Calculated properties

crystal & space group & case & method & remark & result \\
\hline
SrAuZn$_{2}$Ga & I4mm & - & r2SCAN+rVV10+SOC & - & volume 20.3 Å³ per atom \\
Sc2PtAg & P4/mmm & - & PET-OMat-S (machine-learned potential) & without LO-TO splitting & top zone-centre optical mode 248 1/cm \\
Ta$_{5}$W & Cmmm & - & revTPSS & - & density of states within about 0.4 eV of the Fermi energy 1.110 states/eV per atom \\
Y3AlN & Pm-3m & +1.6% biaxial strain in the (111) plane & TM & - & volume 22.0 Å³ per atom \\